formula, space group, case, theory, remark, result
ordered AlP0.5As0.5, "R3m, no. 160", -, DFT-PBEsol, -, reciprocal of the direction-averaged inverse hole effective mass 0.279 m_e; VRH shear modulus G 42.54 GPa; Young's modulus E in the Hill approximation 108.2 GPa; single-crystal elastic constant C11 144.3 GPa; single-crystal elastic constant C12 51.20 GPa; single-crystal elastic constant C13 42.18 GPa
ordered Sn0.5Ge0.5C, "P63mc, no. 186", -, DFT-PBE, -, reciprocal of the direction-averaged inverse hole effective mass 0.303 m_e
Cu1 Ga1 S1 Se1, "P-4, no. 81", 2/2 SL, DFT-PBEsol, doubtful: the gap is so narrow that the bands may be inverted, reciprocal of the direction-averaged inverse hole effective mass 0.137 m_e
Ag1 Cl2 Na1, "P4/nmm, no. 129", 4/4 SL, DFT-PBEsol, -, reciprocal of the direction-averaged inverse hole effective mass 0.763 m_e
ordered Hf0.5Zr0.5SnO4, "C222, no. 21", -, DFT-PBEsol, doubtful, reciprocal of the direction-averaged inverse hole effective mass 2.048 m_e
ordered Zn0.5Cd0.5CO3, "R-3, no. 148", 1/1 SL, PW91, -, reciprocal of the direction-averaged inverse hole effective mass 1.712 m_e
As1 I2 S1 Sb1 Se1, "Pm, no. 6", 1/1 SL, mBJ, -, reciprocal of the direction-averaged inverse hole effective mass 1.167 m_e
B1 Ga1 In2 P4, "P-4m2, no. 115", 1/1 SL, DFT-PBEsol, -, reciprocal of the direction-averaged inverse hole effective mass 0.153 m_e